Computed values

crystal	system	theory	remark	result
the aqueous equilibrium [Ag(H2O)4]⁺ + C3H3N2⁻ ⇌ [Ag(C3H4N2)(OH)] + 3 H2O	ligand, in any protonation state: imidazole	PBE0-D3(BJ)/SMD//B3LYP-D4 with 12 explicit outer waters	the same calculation in ωB97M-V/SMD missed its lab check; the method's mean absolute error on like measurements is 2.2 log units	log K for binding at 25 °C 8.5
single Co atom adsorbed on bare Si(100) in the p(2×2) asymmetric-dimer reconstruction	-	GGA-PBEsol	the same calculation in r2SCAN+rVV10 missed its lab check on barriers; the adatom is metastable, as it's lower once it enters or rearranges the surface; it may sink or react before it hops; it lies within the top layers, so is no ordinary adatom; probably depends on the cell's size; assumes that the spin changes freely along the path	E_d (hopping, second easiest direction) 1.680 eV